Computed values

crystal; case; functional; remark; result
free-standing HfO2 slab (parent phase: antipolar orthorhombic Pbca, orientation: (201), cation layers: 8); indexed on a 10.0 × 5.2 × 5.0 Å cell, with 3 H2O taken up on each face per 74 Å² cell; one-shot HSE06 on r2SCAN+rVV10 orbitals and geometries; the same calculation in r2SCAN+rVV10 missed its lab check; "γ_surf (mean of both faces, relative to the crystal and free H2O at 0 K) 0.49 J m-2; binding energy per adsorbed H2O relative to the pristine film (negative for favorable binding) -1.703 eV"
free-standing (100) slab of polar orthorhombic (Pca21) Hf0.5Zr0.5O2 with 6 cation layers; polar axis c, Hf and Zr in alternate planes, bare; r2SCAN on r2SCAN+rVV10 geometries; "not checked against measurements; it may have no barrier to the lower form; only metastable"; "γ_surf (mean of both faces) 1.60 J m-2; E − E(bulk monoclinic P21/c) 479.6 meV per cation; vacuum level difference between the polar faces (positive minus negative) -0.20 eV"